First-principles data

the tetragonal CuPd7As2(100) surface (I4/mmm, No. 139) (7.9 Å thin film) was studied in hybrid DFT (HSE06), where its density of states within about 0.2 eV of the Fermi level equals 0.382 states/eV per atom.